First-principles data

Q: What does ωB97M-V/C-PCM//B3LYP-D4 with no outer waters give for the aqueous half-reaction [CrO3F2]²⁻ + H2O + 3 H⁺ + 3 e⁻ ⇌ [CrF2(OH)3(H2O)]²⁻ (remark: the same calculation in ωB97M-V/SMD missed its lab check)?
A: The standard electrode potential relative to the standard hydrogen electrode (SHE) is 1.35 V.

Q: What does LC-ωPBE-D3(BJ)/SMD//B3LYP-D4 with no outer waters give for the half-reaction [PtCl3(OH)2(H2O)]⁻(aq) + 2 H⁺(aq) + 2 e⁻ → [PtCl3(H2O)]⁻(aq) + 2 H2O (remark: the same calculation in ωB97M-V/SMD missed its lab check; the method's mean absolute error on like measurements is 0.44 V; a species may have a lower form)?
A: The standard electrode potential relative to the standard hydrogen electrode (SHE) is 1.27 V.